Computed values

## ordered GaSn$_{0.5}$Ge$_{0.5}$Se$_3$ [Fdd2]
r2SCAN+rVV10 results
computed band gap: 0.82 eV
measured: GaSn0.5Ge0.5Se3 (orthorhombic): band gap 1.98 eV

## Sc2TeS [R3m]
DFT (r2SCAN) results
computed band gap: 0.00 eV